* MoSe2Te2W in P-6m2, No. 187, vanadium dopant on a W site, 1 in 4: PET-OMAD-S (machine-learned potential) (remark: doubtful: it includes the strain energy of another functional's geometry) substitution energy E_sub -0.81 eV
* ordered Mg0.25Zn0.75O in P3m1, No. 156, Cu_Mg, 1 in 4: PBEsol substitution energy E_sub 5.08 eV
* lithium iodate (LiIO3) in P3, No. 143, Sn_I, 1 in 6: PBEsol substitution energy E_sub -0.40 eV
* AsSSbTe2 in R3m, No. 160, P_S, 1 in 7: PET-OMAD-S (machine-learned potential) substitution energy E_sub 0.38 eV
* AgF2Li in I-42d, No. 122, Pb_Li, 1 in 8: MACE-MPA-0 (machine-learned potential) (remark: doubtful: it relaxed to a cell whose proportions differ from the given one's by over 8%) substitution energy E_sub 2.21 eV
* CsO6Os2 in I4_1/amd, No. 141, Sr_Cs, 1 in 4: PBE substitution energy E_sub -1.57 eV
* AuCuSn2 in P3m1, No. 156, Li_Cu (site 3 of 3), 1 in 9: r²SCAN (remark: doubtful: it includes the strain energy of another functional's geometry) substitution energy E_sub -0.40 eV
* Al5Mo in R-3c, No. 167, Cr_Mo, 1 in 8: r²SCAN substitution energy E_sub 1.24 eV
* Ga4N3P in P3m1, No. 156, Zn_Ga (site 2 of 4), 1 in 16: r²SCAN substitution energy E_sub 0.04 eV
* Au2Pb in Fd-3m, No. 227, Sb_Pb, 1 in 8: PBE (remark: doubtful: it includes the strain energy of another functional's geometry) substitution energy E_sub 0.18 eV
* Ru2CoCuAl8 in P4/mmm, Pd substituting for Ru (next to 8 Al and 2 Co), 1 in 8: PBEsol (remark: doubtful: it includes the strain energy of another functional's geometry) substitution energy E_sub 0.19 eV
* ordered In0.25Ga0.75P in R3m, No. 160, Te_P (site 1 of 4), 1 in 16: SCAN (remark: doubtful: it includes the strain energy of another functional's geometry) substitution energy E_sub 1.68 eV
* GaPSZn in R3m, No. 160, As_S, 1 in 7: PBEsol substitution energy E_sub 2.29 eV
* indium phosphide (InP) in I-4m2, No. 119, Sn_In, under +2% of biaxial strain in the (001) plane, 1 in 16: PBEsol (remark: doubtful) substitution energy E_sub 0.76 eV
* ordered GaSe0.5S0.5 in P3m1, No. 156, Si_Ga (site 4 of 4), 1 in 16: PBE+D3(BJ) substitution energy E_sub 1.62 eV
* Cd3Se2Te in P-3m1, Br substituting for Te, 1 in 4: PET-OMAD-S (machine-learned potential) substitution energy E_sub -1.17 eV